Simulation summary

compound  space group  theory  width of the hyperbolic range of photon energy [eV]  chroma C*  lightness L*  redness a*  yellowness b*  least plasma energy over polarisations [eV]
Bi6TaO12  R-3  r2SCAN  0.15  4  47  -2  -3  0.94
orthorhombic Fe₅Ga₃  Cmmm  r2SCAN  0.00  8  80  -1  8  5.32
ZrZn2Ge2  P-3m1  r2SCAN  0.00  3  77  1  -3  3.14
cubic AlC₄Ta₃  Pm3̄m  r2SCAN  0.00  11  64  4  -10  6.49
Ti5C4N  R-3m  r2SCAN+rVV10  0.00  2  74  -1  1  3.73
orthorhombic Pd₂Si₃Y₃  Cmcm  r2SCAN  0.00  3  73  2  2  1.53
orthorhombic BiGaSn  Pnma  r2SCAN+rVV10  0.00  1  91.6  0.00  0.0  4.63
hexagonal AsN₂Ti₃  P6₃/mmc  r2SCAN  0.00  4  84  3  3  4.26
orthorhombic NSc₂Zn  Cmcm  r2SCAN  0.00  4  72  4  2  1.37
PrPd2Ga  Pnma  r2SCAN  0.00  1  78  -1  1  2.76
Fe4Zn9  I-43m  r2SCAN  0.00  4  84  0.00  4  4.31
hexagonal Al₃CZr₅  P6₃/mcm  r2SCAN  0.00  0.0  77  0.00  0.0  2.04